{"formula": "As6Hg7O18", "sg": "R32", "xc": "DFT-r2SCAN", "magnetic moment [μB/atom]": 0.00}
{"formula": "K2AlHF4", "sg": "P4/mmm", "xc": "DFT-r2SCAN", "volume [Å³/atom]": 15.6}
{"formula": "In2LiPd", "sg": "Fm-3m", "xc": "DFT-r2SCAN", "plasma energy in r2SCAN [eV]": 7.03, "resistivity at 300 K of a square wire 8 nm wide in r2SCAN [μΩ cm]": 20.8, "phonon-limited resistivity at 77 K by Ziman's formula in r2SCAN [μΩ cm]": 1.96, "rise of the phonon-limited resistivity with temperature at 300 K [% per K]": 0.349, "Drude lifetime of the electrons at 300 K in r2SCAN [fs]": 10.3, "ratio of the highest to the lowest resistivity by direction in r2SCAN": 1}
{"formula": "B4LuOs", "sg": "Cmmm", "xc": "DFT-r2SCAN", "formation energy [eV/atom]": -0.63}
{"formula": "α-MoTe2", "observed": "density = 7.7 g/cm³, cohesive energy = 4.05 eV per atom (heats of formation)", "xc": "DFT-r2SCAN", "density [g/cm³]": 7.20, "cohesive energy [eV/atom]": 3.69}
{"formula": "Bi5Sr", "sg": "P4/mmm", "xc": "DFT-r2SCAN", "density [g/cm³]": 9.38, "energy above competing phases [meV/atom]": 103, "cohesive energy [eV/atom]": 2.45, "states at Fermi level [per eV per atom]": 0.67}
{"formula": "BiPd", "sg": "Cmcm", "observed": "BiPd (sobolevskite, P63/mmc): density = 11.88 g/cm³ (X-ray density)", "xc": "DFT-r2SCAN", "density [g/cm³]": 12.19, "energy above competing phases [meV/atom]": 47, "cohesive energy [eV/atom]": 3.44, "states at Fermi level [per eV per atom]": 0.43}
{"formula": "Bi2Ga2Te5", "sg": "P-3m1", "case": "temperature: 300", "xc": "r2SCAN+D4", "lattice thermal conductivity in r2SCAN with dispersion forces at 300 K in the best direction [W/(m K)]": 4.2, "lattice thermal conductivity in its worst direction at 300 K by the Boltzmann equation in r2SCAN [W/(m K)]": 0.33, "ratio of the lattice thermal conductivity in r2SCAN with dispersion forces at 300 K in the best direction to that in the worst": 12.6, "mean lattice thermal conductivity with one isotope of each element at 300 K by the Boltzmann equation in r2SCAN [W/(m K)]": 2.99, "mean width of the phonons, as a share of their frequency, at 300 K by the Boltzmann equation in r2SCAN [%]": 1.6, "free path beyond which half of the heat is carried at 300 K by the Boltzmann equation in r2SCAN [nm]": 35.3}